First-principles data

When C on O's site next to La on Zr's site in monoclinic ZrO2 (P21/c) (in its lowest form at each charge) is calculated with r²SCAN (remark: not checked against measurements), the min eig(Pij), elastic dipole tensor, q = -1, EF − E_VBM = 0 (positive for expansion) is 16.6 eV, the middle eigenvalue of the elastic dipole tensor, charge state -1, EF at the valence band maximum (positive for lattice expansion) is 20.2 eV and the maximum principal elastic dipole, charge -1, EF − E_VBM = 0 (positive for expansion) is 28.8 eV.
When Pd on Ge's site in rutile GeO2 (P42/mnm) (in its lowest form at each charge) is calculated with DD-r2SCAN (remark: not checked against measurements), the P_min (q = 0), lowest principal value of the elastic dipole tensor Pij (P > 0 for expansion) is 4.9 eV, the second-largest principal component of the elastic dipole tensor for charge state 0 (positive if the defect expands the lattice) is 5.5 eV and the maximum eigenvalue of the elastic dipole tensor Pij for q = 0 (positive = expansive) is 10.6 eV.
We ran DD-r2SCAN on an yttrium–fluorine defect pair (Y_Hf–F_O) in orthorhombic HfO₂ (Pca2₁) (most stable geometry for each charge state) (remark: not checked against measurements) and found that its min eig(Pij), elastic dipole tensor, q = -2, EF − E_VBM = 0 (positive for expansion) is 8.3 eV, its middle eigenvalue of the elastic dipole tensor, charge state -2, EF at the valence band maximum (positive for lattice expansion) is 12.6 eV and its maximum principal elastic dipole, charge -2, EF − E_VBM = 0 (positive for expansion) is 27.7 eV.
When a vacancy–titanium defect pair (V_Al–Ti_Al) in AlAs (minimum-energy geometry along the jump path) is calculated with HSE06 (remark: not checked against measurements), the min eig(Pij), elastic dipole tensor, q = -2, EF − E_VBM = 0 (positive for expansion) is -4.8 eV, the middle eigenvalue of the elastic dipole tensor, charge state -2, EF at the valence band maximum (positive for lattice expansion) is -3.3 eV and the maximum principal elastic dipole, charge -2, EF − E_VBM = 0 (positive for expansion) is -2.0 eV.
When a fluorine–tin defect pair (Fᵢ–Sn_Ga) in GaN (most stable geometry for each charge state) is calculated with DD-r2SCAN (remark: not checked against measurements), the P_min (q = 0), lowest principal value of the elastic dipole tensor Pij (P > 0 for expansion) is 16.9 eV, the second-largest principal component of the elastic dipole tensor for charge state 0 (positive if the defect expands the lattice) is 17.6 eV and the maximum eigenvalue of the elastic dipole tensor Pij for q = 0 (positive = expansive) is 19.3 eV.
We ran DD-r2SCAN on a zirconium–silicon defect pair (Zr_Y–Si_Y) in cubic Y₂O₃ (most stable geometry for each charge state) (remark: the pair may not be bound; not checked against measurements) and found that its min eig(Pij), elastic dipole tensor, q = +2, EF − E_VBM = 0 (positive for expansion) is -21.4 eV, its middle eigenvalue of the elastic dipole tensor, charge state +2, EF at the valence band maximum (positive for lattice expansion) is -19.8 eV and its maximum principal elastic dipole, charge +2, EF − E_VBM = 0 (positive for expansion) is -14.5 eV.
When a magnesium–germanium defect pair (Mg_C–Ge_C) in cubic C (Fd-3m) (most stable geometry for each charge state) is calculated with DD-r2SCAN, the P_min (q = 0), lowest principal value of the elastic dipole tensor Pij (P > 0 for expansion) is 16.2 eV, the second-largest principal component of the elastic dipole tensor for charge state 0 (positive if the defect expands the lattice) is 68.1 eV and the maximum eigenvalue of the elastic dipole tensor Pij for q = 0 (positive = expansive) is 68.1 eV.
We ran DD-r2SCAN on Ga on Si's site next to vanadium (V, which isn't a vacancy) on Si's site in 4H-SiC (P63mc) (in its lowest form at each charge) (remark: not checked against measurements) and found that its min eig(Pij), elastic dipole tensor, q = -1, EF − E_VBM = 0 (positive for expansion) is 9.9 eV, its middle eigenvalue of the elastic dipole tensor, charge state -1, EF at the valence band maximum (positive for lattice expansion) is 11.6 eV and its maximum principal elastic dipole, charge -1, EF − E_VBM = 0 (positive for expansion) is 14.9 eV.
We ran HSE06 on substitutional gold on the zinc site in sphalerite (ZnS) (most stable geometry for each charge state) (remark: not checked against measurements) and found that its P_min (q = 0), lowest principal value of the elastic dipole tensor Pij (P > 0 for expansion) is -0.3 eV, its second-largest principal component of the elastic dipole tensor for charge state 0 (positive if the defect expands the lattice) is 3.1 eV and its maximum eigenvalue of the elastic dipole tensor Pij for q = 0 (positive = expansive) is 4.6 eV.
When a tungsten–lanthanum defect pair (W_Hf–La_Zr) in ordered Hf₀.₅Zr₀.₅O₂ (Pc) (ordered alloy, lowest-energy configuration for each charge state) is calculated with DD-r2SCAN (remark: the supercell may bias an open shell's anisotropy; not checked against measurements), the P_min (q = 0), lowest principal value of the elastic dipole tensor Pij (P > 0 for expansion) is 9.6 eV, the second-largest principal component of the elastic dipole tensor for charge state 0 (positive if the defect expands the lattice) is 12.1 eV and the maximum eigenvalue of the elastic dipole tensor Pij for q = 0 (positive = expansive) is 18.2 eV.
When interstitial Br in CaF2 (Fm-3m) (in the lowest form on its migration path) is calculated with GGA-PBEsol (remark: not checked against measurements), the min eig(Pij), elastic dipole tensor, q = +1, EF − E_VBM = 0 (positive for expansion) is 9.7 eV, the middle eigenvalue of the elastic dipole tensor, charge state +1, EF at the valence band maximum (positive for lattice expansion) is 21.4 eV and the maximum principal elastic dipole, charge +1, EF − E_VBM = 0 (positive for expansion) is 23.3 eV.
When a phosphorus–fluorine defect pair (P_Si–F_O) in sinoite (Si₂N₂O) (most stable geometry for each charge state) is calculated with HSE06 (remark: not checked against measurements), the P_min (q = 0), lowest principal value of the elastic dipole tensor Pij (P > 0 for expansion) is 3.6 eV, the second-largest principal component of the elastic dipole tensor for charge state 0 (positive if the defect expands the lattice) is 6.8 eV and the maximum eigenvalue of the elastic dipole tensor Pij for q = 0 (positive = expansive) is 10.9 eV.
We ran r²SCAN on a hafnium–hafnium defect pair (Hf_Al–Hf_Al) in theta-Al₂O₃ (most stable geometry for each charge state) (remark: not checked against measurements) and found that its P_min (q = 0), lowest principal value of the elastic dipole tensor Pij (P > 0 for expansion) is 21.0 eV, its second-largest principal component of the elastic dipole tensor for charge state 0 (positive if the defect expands the lattice) is 26.3 eV and its maximum eigenvalue of the elastic dipole tensor Pij for q = 0 (positive = expansive) is 34.1 eV.
We ran DD-r2SCAN on a hydrogen–germanium defect pair (Hᵢ–Ge_Si) in low quartz (SiO₂) (most stable geometry for each charge state) (remark: not checked against measurements) and found that its min eig(Pij), elastic dipole tensor, q = -1, EF − E_VBM = 0 (positive for expansion) is 3.9 eV, its middle eigenvalue of the elastic dipole tensor, charge state -1, EF at the valence band maximum (positive for lattice expansion) is 7.9 eV and its maximum principal elastic dipole, charge -1, EF − E_VBM = 0 (positive for expansion) is 13.2 eV.
We ran DD-r2SCAN on a vacancy–calcium defect pair (V_O–Ca_La) in rhombohedral perovskite LaAlO₃ (most stable geometry for each charge state) (remark: rough, as the host's stress is far from linear; the supercell may bias an open shell's anisotropy; not checked against measurements) and found that its P_min (q = 0), lowest principal value of the elastic dipole tensor Pij (P > 0 for expansion) is -5.9 eV, its second-largest principal component of the elastic dipole tensor for charge state 0 (positive if the defect expands the lattice) is -3.7 eV and its maximum eigenvalue of the elastic dipole tensor Pij for q = 0 (positive = expansive) is -2.9 eV.
When an antimony interstitial in GaP (minimum-energy geometry along the jump path) is calculated with r²SCAN (remark: a rival form or path lies close; not checked against measurements), the min eig(Pij), elastic dipole tensor, q = +1, EF − E_VBM = 0 (positive for expansion) is 12.1 eV, the middle eigenvalue of the elastic dipole tensor, charge state +1, EF at the valence band maximum (positive for lattice expansion) is 18.7 eV and the maximum principal elastic dipole, charge +1, EF − E_VBM = 0 (positive for expansion) is 30.4 eV.
When an yttrium–nitrogen defect pair (Y_Hf–N_O) in zircon-type HfSiO₄ (most stable geometry for each charge state) is calculated with r²SCAN (remark: the supercell may bias an open shell's anisotropy; not checked against measurements), the P_min (q = 0), lowest principal value of the elastic dipole tensor Pij (P > 0 for expansion) is 13.7 eV, the second-largest principal component of the elastic dipole tensor for charge state 0 (positive if the defect expands the lattice) is 16.6 eV and the maximum eigenvalue of the elastic dipole tensor Pij for q = 0 (positive = expansive) is 19.5 eV.